When Cr_i in ordered Ga0.5Al0.5Sb in P-4m2, No. 115 (atomically ordered alloy, each species in equilibrium with its pure elemental phase) is calculated with r2SCAN+rVV10 with HSE06 band edges (remark: a lower state may be missing; not checked against measurements), the midgap formation energy is 1.50 eV and the thermodynamically stable charge state at EF = E_VBM + Eg/2 is 1 e.
We ran DFT-HSE06 on Br_Se in ordered ZnSe0.25S0.75 in P-43m, No. 215 (atomically ordered alloy, each species in equilibrium with its pure elemental phase) (remark: not checked against measurements) and found that its midgap formation energy is 0.31 eV, its thermodynamically stable charge state at EF = E_VBM + Eg/2 is 1 e and its charge-state +1 formation energy (EF at the VB maximum) is -1.21 eV.
When C_i in BiSbTe3 in P2/m, No. 10 (atomically ordered alloy, each species in equilibrium with its pure elemental phase) is calculated with rev-vdW-DF2 with HSE06 band edges (remark: an unsure finite-size correction; a lower state may be missing; not checked against measurements), the midgap formation energy is 3.70 eV and the thermodynamically stable charge state at EF = E_VBM + Eg/2 is -2 e.
When Ni_Si in zircon-type HfSiO4 (chemical potentials referenced to the elemental phases) is calculated with rev-vdW-DF2 with HSE06 band edges (remark: not checked against measurements), the midgap formation energy is 7.36 eV and the thermodynamically stable charge state at EF = E_VBM + Eg/2 is -1 e.
We ran r2SCAN with HSE06 band edges on Fe_i in bixbyite Dy2O3 (chemical potentials referenced to the elemental phases) (remark: a lower state may be missing; the guest's 4f shell is frozen; not checked against measurements) and found that its midgap formation energy is 2.40 eV and its thermodynamically stable charge state at EF = E_VBM + Eg/2 is 2 e.
When Co_Al in ordered In0.5Al0.5P in P-4m2, No. 115 (chemical potentials referenced to the elemental phases) is calculated with rev-vdW-DF2 with HSE06 band edges (remark: not checked against measurements), the midgap formation energy is 2.12 eV and the thermodynamically stable charge state at EF = E_VBM + Eg/2 is -1 e.
We ran r2SCAN with HSE06 band edges on Rh on Zr's site in HfZrO4 in P-1 (an ordered alloy, with the pure elements as reservoirs) (remark: not checked against measurements) and found that its midgap formation energy is 9.42 eV and its thermodynamically stable charge state at EF = E_VBM + Eg/2 is -1 e.
We ran r2SCAN with HSE06 band edges on Nb_Ga in GaP (chemical potentials referenced to the elemental phases) (remark: not checked against measurements) and found that its midgap formation energy is 1.47 eV and its thermodynamically stable charge state at EF = E_VBM + Eg/2 is 0.00 e.
We ran DFT-HSE06 on Sc_Sb in antimonselite (Sb2Se3) (substitutional on Wyckoff site 4c, surrounded by 5 selenium atoms at a mean 2.84 Å, atoms taken from and returned to the pure elements) (remark: a hybrid suits this metal reservoir poorly; not checked against measurements) and found that its midgap formation energy is -3.71 eV, its thermodynamically stable charge state at EF = E_VBM + Eg/2 is 0.00 e, its charge-state +2 formation energy (EF at the VB maximum) is -4.26 eV and its charge-state 0 formation energy (EF at the VB maximum) is -3.71 eV.
We ran DFT-HSE06 on Pd on Nb's site in ferroelectric LiNbO3 in R3c (with the pure elements as reservoirs) (remark: a hybrid suits this metal reservoir poorly; not checked against measurements) and found that its midgap formation energy is 9.81 eV, its thermodynamically stable charge state at EF = E_VBM + Eg/2 is -1 e, its charge-state +4 formation energy (EF at the VB maximum) is 5.48 eV, its charge-state 0 formation energy (EF at the VB maximum) is 10.96 eV, its charge-state -1 formation energy (EF at the VB maximum) is 12.37 eV and its charge-state -2 formation energy (EF at the VB maximum) is 15.32 eV.
We ran r2SCAN with HSE06 band edges on Mo_Ga in ordered Ga0.75Al0.25P in P-43m, No. 215 (atomically ordered alloy, each species in equilibrium with its pure elemental phase) (remark: not checked against measurements) and found that its midgap formation energy is 2.50 eV and its thermodynamically stable charge state at EF = E_VBM + Eg/2 is 0.00 e.
When Fe_Cd in ordered Mg0.75Cd0.25Te in P-43m, No. 215 (atomically ordered alloy, each species in equilibrium with its pure elemental phase) is calculated with rev-vdW-DF2 with HSE06 band edges (remark: not checked against measurements), the midgap formation energy is 1.66 eV and the thermodynamically stable charge state at EF = E_VBM + Eg/2 is 0.00 e.
When Mg_Al in ordered In0.25Al0.75As in P-43m, No. 215 (atomically ordered alloy, each species in equilibrium with its pure elemental phase) is calculated with rev-vdW-DF2 with HSE06 band edges (remark: not checked against measurements), the midgap formation energy is 0.17 eV and the thermodynamically stable charge state at EF = E_VBM + Eg/2 is -1 e.
We ran DFT-HSE06 on Na_Pb in antiferroelectric PbZrO3 (4h site, 8 O neighbours, average bond length 2.73 Å, reservoirs at the elemental standard states) (remark: not checked against measurements) and found that its midgap formation energy is -1.37 eV, its thermodynamically stable charge state at EF = E_VBM + Eg/2 is -1 e and its charge-state -1 formation energy (EF at the VB maximum) is 0.59 eV.
When P_i in ordered AlSb0.5As0.5 in P-4m2, No. 115 (atomically ordered alloy, each species in equilibrium with its pure elemental phase) is calculated with r2SCAN+rVV10 with HSE06 band edges (remark: a lower state may be missing; not checked against measurements), the midgap formation energy is 2.19 eV and the thermodynamically stable charge state at EF = E_VBM + Eg/2 is 0.00 e.
When W_Sb in stibnite Sb2S3 in Pnma, No. 62 (substitutional on Wyckoff site 4c, surrounded by 5 sulfur atoms at a mean 2.70 Å, atoms taken from and returned to the pure elements) is calculated with rev-vdW-DF2 with HSE06 band edges (remark: not checked against measurements), the midgap formation energy is 0.71 eV and the thermodynamically stable charge state at EF = E_VBM + Eg/2 is 2 e.